At the r²SCAN+rVV10 level, the reaction C2H2(g) → C2H2* (addition to dangling bonds; one C atom bonds to each site) at the two atoms of one dimer (bare Si and bare Si) on otherwise H-saturated Si(001)(2×1) (A = 2.36 nm² per surface cell) shows a d(C–Si) in the product (shorter of the two new bonds) of 1.90 Å and a d(C–Si) in the product (longer of the two new bonds) of 1.90 Å.